Computed values

Within r²SCAN, Cu4 In2 Mg1 Sc1 [P4/mmm] is found to have a mean Sc Bader volume of 10.9 Å³, a mean Mg Bader volume of 5.8 Å³, a mean Cu Bader volume of 17.4 Å³ and a mean In Bader volume of 20.6 Å³.
Ca1 Mn1 O1 Se1 [Pca21] was studied in r²SCAN, where its total magnetic moment per atom equals 0.00 μB/atom.
Ca2 Ge2 Pt1 [P4/mbm] was studied in r²SCAN, where its interband ε2 at 0.5 eV equals 3.6, its interband ε2 at 0.75 eV equals 8.2, its interband ε2 at 1 eV equals 9.8, its interband ε2 at 1.25 eV equals 12, its interband ε2 at 1.5 eV equals 22 and its interband ε2 at 2 eV equals 12.
Al1 In8 La2 [P4/mmm] was studied in r²SCAN, where its real dielectric function ε1(633 nm) equals -18 and its imaginary part of the relative permittivity at 633 nm equals 20.
Bi1 Ca1 Eu2 Na3 Sb2 [Amm2] was studied in r2SCAN+rVV10, where its magnitude of the Eu quadrupole coupling constant equals 232 MHz, its highest NQR transition frequency for Eu equals 69.4 MHz, its zz component of the Bi electric-field-gradient tensor in its principal axis system equals -25.8 ×10²¹ V/m², its η of the EFG at Bi equals 0.15, its magnitude of the Bi quadrupole coupling constant equals 263 MHz and its highest NQR transition frequency for Bi equals 43.8 MHz.
Cl2 I4 Ti1 Tl2 [C2/m] was studied in r2SCAN+rVV10, where its enthalpy of formation equals -1.08 eV per atom.
Within HSE, Cu1 I1 S1 [C2/m] is found to have a calculated band gap including spin-orbit coupling of 0.00 eV.
Na3VO2(HIO6)·5H2O [P-1] was studied in r2SCAN+rVV10, where its electron effective mass parallel to the layers equals 31 m_e, its electron DOS mass mde equals 14 m_e, its effective density of states in the conduction band at 300 K equals 1.3e+21 per cm³, its splitting between the lowest and second-lowest conduction bands equals 0.21 eV, its hole effective mass equals 43 m_e and its hole mass mh along the layers equals 35 m_e.
Within r²SCAN, PtAu2Zn [P4mm] is found to have an interband ε2 at 3 eV of 7.8 and an interband ε2 at 5 eV of 5.9.
Within r²SCAN, Au2 Pd6 Pt1 [C2/m] is found to have an enthalpy of formation of -0.04 eV per atom.
Ag1 Cu1 Pd1 Pt1 [R3m] was studied in r²SCAN, where its interband ε2 at 0.5 eV equals 33, its interband ε2 at 0.75 eV equals 30, its interband ε2 at 1 eV equals 27, its interband ε2 at 1.25 eV equals 24, its interband ε2 at 1.5 eV equals 21 and its interband ε2 at 2 eV equals 17.
Cu1 Nb2 O6 [C2/m] was studied in r2SCAN+U, where its mean Cu Bader volume equals 10.0 Å³, its mean Nb Bader volume equals 9.5 Å³ and its mean O Bader volume equals 13.3 Å³.
Within HSE, Ir1 O6 Rh1 Sr2 [C2/m] is found to have a calculated band gap Eg of 0.95 eV.
Within r²SCAN, Ba4 Mg1 O12 Sb3 [Im-3m] is found to have a cell volume per atom of 14.1 A^3/atom.
Mn3 Pd12 Ti1 [P4/mmm] was studied in r²SCAN, where its cell volume per atom equals 14.8 A^3/atom.
The 193Ir Mössbauer spectrum of Ir2 Si1 V1 [P4/mmm] was studied in r²SCAN, where its Ir isomer shift relative to Ir metal equals 0.28 mm/s.